DFT results

formula; space group; case; method; remark; result; experiment
Ti2PdZn; P4/mmm; keeping the Mn2PdZn lattice; DFT (r2SCAN); -; computed band gap 0.00 eV; -
alpha-TiNBr; Pmmn; -4.5% uniaxial strain along [001]; MACE-MPA-0+D3(BJ) (machine-learned potential); without LO-TO splitting; top optical phonon 578 cm-1; -
berlinite AlPO4; -; +2.4% shear, axes [1-100] and [11-20]; DFT-PBE; -; mean electron mass 0.52 m_e; -
CsHSO4; P21/c; -1.5% biaxial strain in the (100) plane, other dimensions held; PBE+D3(BJ); -; mean electron mass 0.48 m_e; -
AuSn4; Ccce; keeping the IrSn4 lattice; DFT-PBE; -; computed band gap 0.00 eV; -
ordered Ni3Ga0.5Al0.5; P4/mmm; under biaxial strain of -1.5% in the (001) plane; DFT-PBEsol; -; volume 10.8 Å³/atom; -
ordered GaSb0.5As0.5; Pmm2; under biaxial strain of +1% in the (001) plane; vdW-DF; -; computed band gap 0.00 eV; unstrained GaSb0.5As0.5 (alloy, F-43m): band gap 0.81 eV
InAg3O2; Cmme; under 4 GPa pressure; DFT (r2SCAN); -; "longest distance from Ag to its first shell of neighbours 2.107 Å; change in volume -9.910 %"; -
AuYSe2; P3m1; keeping the AuBiSe2 lattice; DFT-PBEsol; -; "mean distance to the nearest neighbour 2.658 Å; mean distance from the Y site to its 4 nearest neighbours 2.718 Å"; -
ZrVTi2Si4; Pmm2; -; DFT (r2SCAN); -; computed band gap 0.00 eV; -
Pt2CuAl6; I4/mmm; under biaxial strain of -0.75% in the (001) plane; r2SCAN+SOC; -; "density of states within about 0.2 eV of the Fermi level 0.344 states/eV per atom; energy relative to the unstrained cell 0.852 meV/atom; mean in-plane stress, positive in tension -1.238 GPa"; -
PbSrTi2O6; P4mm; -; PET-OMAD-S+D3(BJ) (machine-learned potential); -; volume 11.7 Å³/atom; -
Mn5Co3N2; Pmm2; -; AM05; doubtful; net moment 0.75 μB/atom; -
Nb6CoCu; Pm-3; ε_[001] = +1.6%, uniaxial; DFT-PBEsol; -; volume 16.1 Å³/atom; -
Cr4ZnSnC2; P-6m2; -; DFT (LDA); -; net moment 0.24 μB/atom; -
PbCdSe2; P3m1; -; PET-MAD-S 1.6+D3(BJ) (machine-learned potential); -; energy of formation -0.56 eV/atom; -
Ga4Al2P5Sb; Cm; under biaxial strain of +1.6% in the (010) plane; GFN1-xTB (tight binding); -; "energy relative to the unstrained cell 4.814 meV/atom; mean in-plane stress, positive in tension 2.059 GPa"; -
Co2ZrSi2; I4/mmm; under biaxial strain of +1.5% in the (001) plane; DFT-PBEsol; -; volume 13.4 Å³/atom; -
Mo3ReS8; Pmm2; uniaxial strain ∥ [001]: +1%, transverse dimensions constant; rev-vdW-DF2; doubtful: a control may not isolate what it is meant to, or may not be quite as described; density of states within about 0.4 eV of the Fermi level 0.237 states/eV per atom; -
AgFe2Co3O8; R3m; -; PBE+U; -; "lattice constant a 5.885 Å; lattice constant c 14.75 Å"; -
NdTiO2S; P4/mmm; -; MACE-MPA-0 (machine-learned potential); -; lowest optical phonon at the zone centre (negative if imaginary) -187.0 cm⁻¹; -
Ni9Ga3C; P4/mmm; under biaxial strain of +0.75% in the (001) plane; PET-OMat-S (machine-learned potential); -; volume 11.3 Å³/atom; -
K2AgGaCl6; Fm-3m; (111) plane strained biaxially by -1.5%, remaining dimensions unchanged; HSE06@PBE; -; computed band gap 2.01 eV; -
ordered GaTe0.25Se0.5S0.25; R3m; -; PET-OMat-S+D3(BJ) (machine-learned potential); -; energy of formation -0.50 eV/atom; -
Ta2NbWS8; P2/m; -; PET-MAD-S 1.6 (machine-learned potential); -; "shear modulus (Hill average) 66.58 GPa; Young's modulus (Hill average) 155.2 GPa; Poisson's ratio (Hill average) 0.165; longitudinal speed of sound in a polycrystal 5.050 km/s; transverse speed of sound in a polycrystal 3.198 km/s; elastic Debye temperature 392.3 K"; -
BaTe2; I4/mcm; -; DFT (r2SCAN); -; computed band gap 0.74 eV; -
Sc2Pt8GaSb; R3m; -; MACE-MPA-0 (machine-learned potential); -; volume 17.9 Å³/atom; -
ZrSSe; P63mc; -; r2SCAN+D3(BJ); -; computed smallest direct gap 1.536 eV; -
LaBiV2O8; I-4m2; -; DFT (r2SCAN); -; net moment 0.00 μB/atom; -
HfSiC2; P63mc; -; DFT-PBE; -; "density 7.169 g/cm³; mean distance to the nearest neighbour 1.981 Å; lattice constant a 3.317 Å; lattice constant c 11.21 Å; mean distance from the Hf site to its 4 nearest neighbours 2.143 Å"; -
anatase TiO2; I4_1/amd; under biaxial strain of +1% in the (001) plane; r2SCAN+D3(BJ); -; computed band gap 2.43 eV; unstrained TiO2 (anatase, I41/amd): band gap 3.2 eV
ordered Mg0.5Zn0.5S0.5Se0.5; P3m1; under biaxial strain of +3% in the (0001) plane; DFT-PBE; -; "lattice constant a 4.154 Å; lattice constant c 6.504 Å; density 3.429 g/cm³; mean distance to the nearest neighbour 2.477 Å; shortest distance from Se to its first shell of neighbours 2.483 Å; longest distance from Se to its first shell of neighbours 2.559 Å"; -